DFT results

HSE06 on r²SCAN geometries predicts that an O atom (bonded to 1 Ga and 3 Zn at 1.92 to 2.08 Å) in amorphous InGaZnO4 of low density (5.53 g/cm³) (defect-free, quenched sample 6) (remark: such values missed their lab check; a learned potential made the glass) has a ¹⁷O NMR quadrupolar coupling parameter C_Q of -1.87 MHz.